Formula & Space group & System & Theory & Remark & Result \\
\hline
tetragonal TiNbCoSi2 & I-4m2 & at a pressure of 7.5 GPa & WC & - & density of electronic states g(E) within roughly 0.2 eV on either side of the Fermi level 0.877 states/eV per atom; spin polarization near the Fermi level 7.42 %; largest atomic spin magnetic moment 1.014 μB \\
tetragonal ZrAgCu & I4mm & - & sX-LDA & - & density of electronic states g(E) within roughly 0.2 eV on either side of the Fermi level 0.360 states/eV per atom; mean Fermi speed 4.447 10⁵ m/s \\
orthorhombic RuLiO3 & Pmmm & using the RuAgO3 cell parameters & DFT (PBEsol) & - & density of electronic states g(E) within roughly 0.2 eV on either side of the Fermi level 0.719 states/eV per atom \\
monoclinic MoP4 & C2/c & - & optB88-vdW & - & density of electronic states g(E) within roughly 0.2 eV on either side of the Fermi level 0.097 states/eV per atom \\
MnPd5P & P4/mmm & on the lattice of MnNi5P & r2SCAN meta-GGA & - & density of electronic states g(E) within roughly 0.2 eV on either side of the Fermi level 0.209 states/eV per atom; spin polarization near the Fermi level 55.58 %; largest atomic spin magnetic moment 3.877 μB \\
CdSnZn2Te4 & C2/m & - & BLYP & - & density of electronic states g(E) within roughly 0.2 eV on either side of the Fermi level 0.160 states/eV per atom \\
HfTi2 & P-62m & on the lattice of HfZr2 & r2SCAN meta-GGA & - & density of electronic states g(E) within roughly 0.2 eV on either side of the Fermi level 1.107 states/eV per atom \\
Zr2VAl3 & R-3m & +1.2% uniaxial strain along [0001] & r2SCAN meta-GGA & - & density of electronic states g(E) within roughly 0.2 eV on either side of the Fermi level 0.733 states/eV per atom; spin polarization near the Fermi level 0.58 %; largest atomic spin magnetic moment 1.401 μB; strain energy per atom 1.617 meV per atom; stress along the uniaxial loading direction (positive for tension) 2.402 GPa \\
rhombohedral Ag2Zn3 & R-3m & - & r2SCAN meta-GGA & - & density of electronic states g(E) within roughly 0.2 eV on either side of the Fermi level 0.205 states/eV per atom \\
orthorhombic CoGaS & Pmn2_1 & using the IrGaS cell parameters & DFT (PBEsol) & - & density of electronic states g(E) within roughly 0.2 eV on either side of the Fermi level 0.568 states/eV per atom \\
orthorhombic CaMgAgAuZn & C222_1 & - & PBEsol+D3(BJ) & - & density of electronic states g(E) within roughly 0.2 eV on either side of the Fermi level 0.488 states/eV per atom \\
hexagonal MnAu5 & P-62m & - & MS-PBEl & - & density of electronic states g(E) within roughly 0.2 eV on either side of the Fermi level 0.348 states/eV per atom; spin polarization near the Fermi level -18.41 %; largest atomic spin magnetic moment 4.250 μB \\
tetragonal ScAlGa & I4/mmm & - & SG4 & - & density of electronic states g(E) within roughly 0.2 eV on either side of the Fermi level 0.508 states/eV per atom \\
LaPt4Ag & F-43m & - & SCAN & - & density of electronic states g(E) within roughly 0.2 eV on either side of the Fermi level 0.727 states/eV per atom \\
HfAg2In & Fm-3m & - & LDA+SOC & - & density of electronic states g(E) within roughly 0.2 eV on either side of the Fermi level 0.374 states/eV per atom; mean Fermi speed 6.695 10⁵ m/s \\
tetragonal ScRh2NiB & P4/mmm & (110) biaxial strain, ε_∥ = +3%, ε_⊥ = 0 & TM & - & density of electronic states g(E) within roughly 0.2 eV on either side of the Fermi level 0.075 states/eV per atom; mean in-plane stress (negative in compression) 12.06 GPa \\
cubic MgZr3C & Pm-3m & - & HSE06 hybrid DFT & - & density of electronic states g(E) within roughly 0.2 eV on either side of the Fermi level 0.387 states/eV per atom \\
orthorhombic ordered Ba0.5Ca0.5IrGe3 & Amm2 & at a pressure of 3 GPa & r2SCAN meta-GGA & - & density of electronic states g(E) within roughly 0.2 eV on either side of the Fermi level 0.355 states/eV per atom \\
trigonal In2Al2AsN3 & P3m1 & - & r2SCAN meta-GGA & - & density of electronic states g(E) within roughly 0.2 eV on either side of the Fermi level 0.138 states/eV per atom \\
Ta2W3Ru4 & P-3m1 & on the lattice of Ta2W3Mo4 & HISS & doubtful & density of electronic states g(E) within roughly 0.2 eV on either side of the Fermi level 0.582 states/eV per atom \\
trigonal Zr4Sn2CN & P-3m1 & - & r2SCAN meta-GGA & - & density of electronic states g(E) within roughly 0.2 eV on either side of the Fermi level 0.364 states/eV per atom \\
full-Heusler Co2FeIn & - & - & v2-sregTM & - & density of electronic states g(E) within roughly 0.2 eV on either side of the Fermi level 0.431 states/eV per atom; mean Fermi speed 4.709 10⁵ m/s; spin polarization near the Fermi level -5.14 %; largest atomic spin magnetic moment 2.841 μB \\
Ru3CuAl2 & P4/mmm & - & vdW-DF3-opt1 & - & density of electronic states g(E) within roughly 0.2 eV on either side of the Fermi level 1.124 states/eV per atom \\
tetragonal MgLaCoAl2 & P4/mmm & - & PBEsol+SOC & - & density of electronic states g(E) within roughly 0.2 eV on either side of the Fermi level 0.327 states/eV per atom \\